Computed values

InP, complex of a phosphorus-on-indium antisite and a phosphorus-on-indium antisite, charge +1, spin 1/2, about C1 symmetry, nucleus: P with 4 In at 2.56 to 2.59 Å, 4.21 Å from the atom with the most spin | r2SCAN on HSE06 geometries (remark: this charge is never the stable one; the isotropic part lacks core polarization) | isotropic ³¹P hyperfine coupling a 101 MHz | axial ³¹P hyperfine coupling b (A∥ = a + 2b) 7.80 MHz